First-principles data

Task: estimate the HISS result for a nitrogen dangling bond with two Si neighbours and one Ga neighbour plus an added F atom, near the interface of Si3N4 grown on the polar faces of GaN (1.3 Å into amorphous Si3N4 from interface 1 (Ga face, (0001), of GaN)) (remark: one site in one model; shallow levels aren't counted; a lower structure may be missing; the passivant also bonds to other atoms; the passivant doesn't stay bonded at the defect; the defect moves or rebonds away from this site).
Answer: stable charge with the Fermi level at the VBM of GaN 0.00 e and stable charge with the Fermi level at the CBM of GaN -2 e